compound  space group  functional  result
Zr3Fe2Rh intermetallic  P4/mmm  r²SCAN  magnetic moment per atom 0.2 μB/atom
C7H7BO3  Cc  r2SCAN+rVV10  2p orbital population per C atom (occupied states) 2.8; occupied C 2p band center relative to the valence band maximum -4.19 eV; 1s orbital population per H atom (occupied states) 0.6; occupied H 1s band center relative to the valence band maximum -5.60 eV; 2p orbital population per B atom (occupied states) 1.3; occupied B 2p band center relative to the valence band maximum -4.65 eV
Ba3Pt3In intermetallic  C2/m  r²SCAN  formation energy -0.8 eV/atom
Rb2NaCo(CN)6  P21/c  r²SCAN  mean Bader charge on rubidium atoms 0.90 e; mean Bader charge on sodium atoms 0.90 e; mean Bader charge on cobalt atoms 1.01 e; mean Bader charge on carbon atoms 0.85 e; mean Bader charge on nitrogen atoms -1.47 e
vanadium ruthenium carbide V2RuC  R-3m  r²SCAN  N_3d(E_F) of V in states/(eV·V atom) 0.86; N_4d(E_F) of Ru in states/(eV·Ru atom) 0.76; N_2p(E_F) of C in states/(eV·C atom) 0.059
cesium rhodium arsenide CsRh2As2  I4/mmm  r²SCAN  electric field gradient (EFG) V_zz at cesium nuclei -9.92 ×10²¹ V/m²; Cs-site field-gradient asymmetry parameter 0.00; absolute value of eQV_zz/h at the cesium nucleus 0.823 MHz; highest-frequency Cs NQR line 0.176 MHz; electric field gradient (EFG) V_zz at rhodium nuclei 1.64 ×10²¹ V/m²; Rh-site field-gradient asymmetry parameter 0.00
Ca2Rh intermetallic  Fm-3m  r²SCAN  elastic constant C11 95.6 GPa; elastic constant C12 16.6 GPa; elastic constant C44 7.1 GPa
Ti2PdPtIn2 intermetallic  P-6m2  r²SCAN  absolute value of the spin moment μ_S at the Ti site (SOC included) 0.60 μB